Simulation summary

When an ordered monolayer of the carboxylic acid C7HF5O2 (R-COOH → RCOO* + ½ H2, R = pentafluorophenyl) on bare RuAl(110) (3.99 molecules per nm², 2 per cell) is calculated with rev-vdW-DF2 (remark: r2SCAN+rVV10's magnetism here may be an artefact), the ⟨N_bonds⟩ (molecule–surface) is 2 per molecule, the average adsorbate–substrate bond length d(O–Al) is 1.90 Å and the average adsorbate–substrate bond length d(O–Ru) is 2.13 Å. When an ordered monolayer of the carboxylic acid C8H8O2 (R-COOH → RCOO* + H*, R = benzyl, H* on a surface anion) on clean rutile SnO₂ (110) surface (Γ = 3.11 molecules nm⁻², 2/cell) is calculated with rev-vdW-DF2 (remark: sensitive to the slab's thickness), the ⟨N_bonds⟩ (molecule–surface) is 1.5 per molecule and the average adsorbate–substrate bond length d(O–Sn) is 2.16 Å.